Crystal & Symmetry & Theory & Result \\
\hline
Ni$_{8}$La$_{16}$O$_{33}$ & I$\bar{4}$ & r2SCAN+U & stiffness matrix element C$_{11}$ 234 GPa; stiffness matrix element C$_{12}$ 38.2 GPa; stiffness matrix element C$_{13}$ 104 GPa; stiffness matrix element C$_{33}$ 253 GPa; stiffness matrix element C$_{44}$ 75.8 GPa; stiffness matrix element C$_{66}$ 42.9 GPa \\
Ir$_{2}$CeB$_{2}$C & I4/mmm & DFT (r2SCAN) & first-neighbor distance r(B–C) 1.52 Å; first-neighbor distance r(Ir–B) 2.20 Å; first-neighbor distance r(Ce–C) 2.72 Å \\